Computed values

Crystal & Case & Theory & Closest O-Rh approach [Å] & Q_Bader of solute O [e] & Voronoi volume of the O solute [Å^3] \\
\hline
interstitial oxygen at the asymmetric 35.4° Σ27 grain boundary (1 -4 1)/(-11 -4 5) in face-centred cubic rhodium & site ranked 75 of 146 from the most stable by a learned potential, 1.09 solute atoms per nm² & r²SCAN & 1.96 & -0.88 & 10.9 \\